Within rev-vdW-DF2, the band of the Si-O stretch of OH bonded to Hf and Si (one mode per cell) at the reacting site after the step O-Hf(NEtMe)(OH)2* + H2O → O-Hf(OH)3* + HNEtMe (earlier: Hf(NEtMe)4 binds at O-H and loses NEtMe as HNEtMe, then H2O replaces the grafted group's NEtMe with OH, releasing HNEtMe (twice)) on (101) surface of α-cristobalite SiO₂ with 4.9 Q³ silanols/nm² (cell area 1.6 nm²) (remark: the product may have lower forms) is found to have a mean length of the stretching bonds of 1.682 Å.